Simulation summary

We ran RPBE on rescaled r²SCAN geometries on the bound H–vacancy pair, with the vacancy on the N site, in Nb4N3 in I4/mmm, no. 139 (energetically most favorable N site, H adjacent to 6 Nb) (remark: not checked against measurements; a site further from the vacancy may bind it more) and found that its binding energy of interstitial H to the vacancy (positive if they attract, without zero-point energy) is -0.12 eV and its binding energy of interstitial H to the vacancy (positive if they attract, with zero-point energy from r2SCAN) is -0.15 eV.